Computed values

gas-phase reaction HfCl4 + cyclo[OSiH2OSiH2OSiH2] → Hf(OSiH2OSiH2OSiH2Cl)Cl3, second reactant: a molecular model of a siloxane ring of three Si; surface modeled: silica | transition-state theory with Eckart tunneling on ωB97M-V//ωB97X-D3(BJ) (remark: not checked against measurements) | log10 per-collision reaction probability (HPL, 100 °C) -10.8 | log10 per-collision reaction probability (HPL, 200 °C) -9.6 | log10 per-collision reaction probability (HPL, 300 °C) -8.7 | log10 per-collision reaction probability (HPL, 400 °C) -8.1
hydroxylated monoclinic ZrO2(-111), with 4.5 bridging OH per nm², reaction Mo(C6H6)2 → Mo(C6H6)* + C6H6, 1.33 nm² cell, gas at 10 Pa | transition-state theory on r²SCAN+rVV10 (remark: this method missed its lab check on sticking probabilities; a lower path may exist; a structure isn't fully relaxed; from a constrained structure, not a true saddle; with estimated vibrations) | log10 of the probability of reaction per gas-surface collision at 250 °C -18.8